amorphous SiO2 with 4.1 OH/nm², reaction CoCp(CO)2 → Co(C5H5)(CO)* + CO (CoCp(CO)2 = dicarbonyl(cyclopentadienyl)cobalt) at a full inhibitor layer of (dimethylamino)trimethylsilane (bound by SiMe3(NMe2) + H* → SiC3H9* + C2H7N; 2.8 per nm²), less one molecule per cell,, in-plane cell area 1.45 nm², pressure of the gas 10 Pa / transition-state theory on optB88-vdW//r2SCAN+rVV10 (remark: not checked against measurements; no saddle was found; one patch of a glass that a learned potential made; the products lie above the transition state; the slab has a lower form; with estimated vibrations) / lg(r_net / s⁻¹) per site, competing pathways excluded, T = 150 °C -16.2 / lg(r_net / s⁻¹) per site, competing pathways excluded, T = 250 °C -13.0 / lg(r_net / s⁻¹) per site, competing pathways excluded, T = 350 °C -10.9
amorphous HfO2 with 6.7 OH/nm², reaction O-H* + B2H6 → O-B2H5* + H2, in-plane cell area 1.19 nm², pressure of the gas 10 Pa / transition-state theory on r2SCAN+rVV10 (remark: this method missed its lab check on sticking probabilities; a lower path may exist; one patch of a glass that a learned potential made; other bonds change too) / lg(r_net / s⁻¹) per site, competing pathways excluded, T = 150 °C -1.6 / lg(r_net / s⁻¹) per site, competing pathways excluded, T = 250 °C -1.2 / lg(r_net / s⁻¹) per site, competing pathways excluded, T = 350 °C -1.0 / lg(r_net / s⁻¹) per site, competing pathways excluded, T = 450 °C -0.9
bare W(110), reaction C3H7Si* → C3H7* + Si* at a full inhibitor layer of trichloro(propyl)silane (bound by Si(nPr)Cl3 → SiC3H7* + 3 Cl*; 1.3 per nm²), 1.48 nm² cell / transition-state theory on rev-vdW-DF2//r2SCAN+rVV10 (remark: r2SCAN+rVV10 missed its lab check on layers' densities and losses; the product can fall back, so it assumes a further step that takes 1 s; the products may lie far above their lowest places; with estimated vibrations) / lg(r_net / s⁻¹) per site, competing pathways excluded, T = 150 °C -13.3 / lg(r_net / s⁻¹) per site, competing pathways excluded, T = 250 °C -10.8 / lg(r_net / s⁻¹) per site, competing pathways excluded, T = 350 °C -9.1 / lg(r_net / s⁻¹) per site, competing pathways excluded, T = 450 °C -7.8
clean molybdenum (110) surface, reaction C3H7Si* → C3H7* + Si* at a full inhibitor layer of trichloro(propyl)silane (bound by Si(nPr)Cl3 → SiC3H7* + 3 Cl*; 2.0 per nm²), 1.54 nm² periodic slab model / transition-state theory on rev-vdW-DF2//r2SCAN+rVV10 (remark: r2SCAN+rVV10 missed its lab check on layers' densities and losses; other bonds change too; the product can fall back, so it assumes a further step that takes 1 s; the products may lie far above their lowest places; with estimated vibrations) / lg(r_net / s⁻¹) per site, competing pathways excluded, T = 150 °C -14.6 / lg(r_net / s⁻¹) per site, competing pathways excluded, T = 250 °C -11.8 / lg(r_net / s⁻¹) per site, competing pathways excluded, T = 350 °C -10.0 / lg(r_net / s⁻¹) per site, competing pathways excluded, T = 450 °C -8.6
bare TiN(100), reaction Si2Cl6 → Si(SiCl3)Cl2* + Cl* at a full inhibitor layer of butanethiol (bound by BuSH → C4H9S* + ½ H2; 5.6 per nm²), 1.78 nm² cell, gas at 10 Pa / transition-state theory on optB88-vdW//r2SCAN+rVV10 (remark: not checked against measurements; from a constrained structure, not a true saddle; the final products' energy is unknown; the reference layer relaxed to a lower form; with estimated vibrations) / lg(r_net / s⁻¹) per site, competing pathways excluded, T = 250 °C -31.3 / lg(r_net / s⁻¹) per site, competing pathways excluded, T = 400 °C -24.6 / lg(r_net / s⁻¹) per site, competing pathways excluded, T = 550 °C -20.3
clean ruthenium (0001) surface, reaction [C5H14NSi]* + Cu(hfac)2 → hfac* + [C5H14NSi]Cu(hfac)* (Cu(hfac)2 = bis(hexafluoroacetylacetonato)copper) at a full inhibitor layer of (dimethylamino)trimethylsilane (bound by SiMe3(NMe2) → SiC5H14N* + ½ H2; 1.9 per nm²), in-plane cell area 1.57 nm², pressure of the gas 10 Pa / transition-state theory on r2SCAN+rVV10 (remark: not checked against measurements; from a constrained structure, not a true saddle; the adsorbed precursor is ionized, so this holds only at about one per cell; the product can fall back, so it assumes a further step that takes 1 s; with estimated vibrations) / lg(r_net / s⁻¹) per site, competing pathways excluded, T = 150 °C 1.3 / lg(r_net / s⁻¹) per site, competing pathways excluded, T = 250 °C -1.5 / lg(r_net / s⁻¹) per site, competing pathways excluded, T = 350 °C -4.1
clean copper (111) surface, reaction Si2Cl6 → Si2Cl5* + Cl* at a full inhibitor layer of aniline (bound by aniline → C6H6N* + ½ H2; 5.4 per nm²), less one molecule per cell,, in-plane cell area 1.48 nm², pressure of the gas 10 Pa / transition-state theory on r2SCAN+rVV10 (remark: not checked against measurements; an unconfirmed saddle; the inhibitors move aside, over an unknown barrier; the product can fall back, so it assumes a further step that takes 1 s; with estimated vibrations) / lg(r_net / s⁻¹) per site, competing pathways excluded, T = 250 °C -24.5 / lg(r_net / s⁻¹) per site, competing pathways excluded, T = 400 °C -21.8 / lg(r_net / s⁻¹) per site, competing pathways excluded, T = 550 °C -20.1
bare Co(0001), reaction Ru(chd)(CO)3 → C9H7O3Ru* + H* (by C-H scission; Ru(chd)(CO)3 = tricarbonyl(1,3-cyclohexadiene)ruthenium), 0.84 nm² cell, gas at 10 Pa / transition-state theory on r2SCAN+rVV10 (remark: this method missed its lab check on sticking probabilities; a higher saddle may lie on the way; a lower path may exist; assumes that the H is carried off; with estimated vibrations) / lg(r_net / s⁻¹) per site, competing pathways excluded, T = 150 °C 4.2 / lg(r_net / s⁻¹) per site, competing pathways excluded, T = 250 °C 4.2 / lg(r_net / s⁻¹) per site, competing pathways excluded, T = 350 °C 4.1 / lg(r_net / s⁻¹) per site, competing pathways excluded, T = 450 °C 4.1
model Ru native oxide: disordered RuO2 overlayer on Ru(0001), 3.8 OH per nm², reaction O-H* + MoO2Br2 → O-MoO2Br* + HBr, in-plane cell area 1.57 nm², pressure of the gas 10 Pa / transition-state theory on r2SCAN+rVV10 (remark: this method missed its lab check on sticking probabilities; includes a change of the surface's moments; one patch of a glass that a learned potential made; the adsorbed molecule has a nearly broken bond; the product isn't quite the equation's) / lg(r_net / s⁻¹) per site, competing pathways excluded, T = 150 °C -3.5 / lg(r_net / s⁻¹) per site, competing pathways excluded, T = 250 °C 0.3 / lg(r_net / s⁻¹) per site, competing pathways excluded, T = 350 °C 2.8 / lg(r_net / s⁻¹) per site, competing pathways excluded, T = 450 °C 4.0
bare c-TaN(100) (distorted), reaction Hf(NMe2)4 → C8H23HfN4* + H* (by C-H scission, on the surface's metal atoms; Hf(NMe2)4 = tetrakis(dimethylamido)hafnium) at a full inhibitor layer of (dimethylamino)trimethylsilane (bound by SiMe3(NMe2) → SiC5H14N* + ½ H2; 1.9 per nm²), less one molecule per cell,, in-plane cell area 1.54 nm², pressure of the gas 10 Pa / transition-state theory on rev-vdW-DF2//r2SCAN+rVV10 (remark: not checked against measurements; assumes that the H is carried off; its electronic state is in doubt; no path to this product was searched; the ideal slab's distortion is peculiar to this cell; with estimated vibrations) / lg(r_net / s⁻¹) per site, competing pathways excluded, T = 150 °C -10.2 / lg(r_net / s⁻¹) per site, competing pathways excluded, T = 250 °C -9.9 / lg(r_net / s⁻¹) per site, competing pathways excluded, T = 350 °C -9.7
wurtzite CoO(0001) with 5.7 bridging OH per nm² (a model of cobalt's native oxide), reaction O-H* + Ru(EtCp)2 → O-Ru(EtCp)* + EtCpH (Ru(EtCp)2 = bis(ethylcyclopentadienyl)ruthenium) at a full inhibitor layer of (dimethylamino)trimethylsilane (bound by SiMe3(NMe2) + H* → SiC3H9* + C2H7N; 2.8 per nm²), less one molecule per cell,, 1.40 nm² cell, gas at 10 Pa / transition-state theory on optB88-vdW//r2SCAN+rVV10 (remark: not checked against measurements; this method nearly closes the oxide's gap; with estimated vibrations) / lg(r_net / s⁻¹) per site, competing pathways excluded, T = 150 °C -17.0 / lg(r_net / s⁻¹) per site, competing pathways excluded, T = 250 °C -13.9 / lg(r_net / s⁻¹) per site, competing pathways excluded, T = 350 °C -11.8
amorphous Si3N4 with 4.3 NH2 and 4.3 NH per nm², carrying the product of N-H* + MoCp2H2 → N-MoH2(C5H5)* + CpH, reaction MoH2(C5H5)* + H2 → MoH3(C5H5)* + H* (with that H on an atom that held the fragment), in-plane cell area 1.16 nm², pressure of the gas 10 Pa / transition-state theory on ωB97M-V//r2SCAN+rVV10 (remark: not checked against measurements; includes a rearrangement of the surface; its edge-sharing tetrahedra may be unusually reactive; one patch of a glass that a learned potential made; the product can fall back, so it assumes a further step that takes 1 s; the slab has a lower form) / lg(r_net / s⁻¹) per site, competing pathways excluded, T = 150 °C -10.6 / lg(r_net / s⁻¹) per site, competing pathways excluded, T = 250 °C -10.6 / lg(r_net / s⁻¹) per site, competing pathways excluded, T = 350 °C -10.7 / lg(r_net / s⁻¹) per site, competing pathways excluded, T = 450 °C -10.7
OH-terminated a-MoO3 (4.1 OH/nm²) as a model for molybdenum native oxide, reaction O-H* + HfCl4 → O-HfCl3* + HCl at a full inhibitor layer of ethanol (bound by EtOH + OH* → C2H5O* + H2O; 3.4 per nm²), less one molecule per cell,, in-plane cell area 1.46 nm², pressure of the gas 10 Pa / transition-state theory on optB88-vdW//r2SCAN+rVV10 (remark: not checked against measurements; from a constrained structure, not a true saddle; one patch of a glass that a learned potential made; the products lie above the transition state; with estimated vibrations) / lg(r_net / s⁻¹) per site, competing pathways excluded, T = 150 °C 0.1 / lg(r_net / s⁻¹) per site, competing pathways excluded, T = 250 °C 3.1 / lg(r_net / s⁻¹) per site, competing pathways excluded, T = 350 °C 3.9
amorphous Al2O3 with 7.2 OH/nm², reaction Mo(CO)6 → Mo(CO)5* + CO at a full inhibitor layer of trimethoxy(phenyl)silane (bound by SiPh(OMe)3 + H* → SiC8H11O2* + CH4O; 1.8 per nm²), in-plane cell area 1.11 nm², pressure of the gas 10 Pa / transition-state theory on HSE06-D3(BJ)//r2SCAN+rVV10 (remark: not checked against measurements; one patch of a glass that a learned potential made; the slab has a lower form; with estimated vibrations) / lg(r_net / s⁻¹) per site, competing pathways excluded, T = 150 °C -16.5 / lg(r_net / s⁻¹) per site, competing pathways excluded, T = 250 °C -13.3 / lg(r_net / s⁻¹) per site, competing pathways excluded, T = 350 °C -11.1
H-terminated Si(110) (one H per top-layer Si atom), reaction Mo(CO)6 → Mo(CO)5* + CO, in-plane cell area 1.25 nm², pressure of the gas 10 Pa / transition-state theory on r2SCAN+rVV10 (remark: this method missed its lab check on sticking probabilities) / lg(r_net / s⁻¹) per site, competing pathways excluded, T = 150 °C -14.3 / lg(r_net / s⁻¹) per site, competing pathways excluded, T = 250 °C -11.4 / lg(r_net / s⁻¹) per site, competing pathways excluded, T = 350 °C -9.5 / lg(r_net / s⁻¹) per site, competing pathways excluded, T = 450 °C -8.0
amorphous Ta2O5 surface with 4.7 OH per nm², after dissociative adsorption Ru(chd)(CO)3 → Ru(chd)(CO)2* + CO, reaction Ru(chd)(CO)2* + H2 → Ru(chd)(CO)2(H2) (which leaves the surface), in-plane cell area 1.27 nm², pressure of the gas 10 Pa / transition-state theory on ωB97M-V//r2SCAN+rVV10 (remark: not checked against measurements; one patch of a glass that a learned potential made; the precursor's own reaction is doubtful; the saddle may be that of another motion; the slab has a lower form) / lg(r_net / s⁻¹) per site, competing pathways excluded, T = 150 °C -2.2 / lg(r_net / s⁻¹) per site, competing pathways excluded, T = 250 °C -0.9 / lg(r_net / s⁻¹) per site, competing pathways excluded, T = 350 °C 0.0 / lg(r_net / s⁻¹) per site, competing pathways excluded, T = 450 °C 0.6
4H-SiC(0001) slab with every top-layer silicon atom terminated by one hydrogen atom, reaction Si-H* + Hf(OtBu)4 → Si-Hf(OtBu)3* + tBuOH (Hf(OtBu)4 = tetrakis(tert-butoxo)hafnium), in-plane cell area 1.56 nm², pressure of the gas 10 Pa / transition-state theory on r2SCAN+rVV10 (remark: this method missed its lab check on sticking probabilities; from a constrained structure, not a true saddle; on the hexagonally stacked one of this polytype's two terraces; with estimated vibrations) / lg(r_net / s⁻¹) per site, competing pathways excluded, T = 150 °C -26.2 / lg(r_net / s⁻¹) per site, competing pathways excluded, T = 250 °C -22.4 / lg(r_net / s⁻¹) per site, competing pathways excluded, T = 350 °C -19.8 / lg(r_net / s⁻¹) per site, competing pathways excluded, T = 450 °C -17.9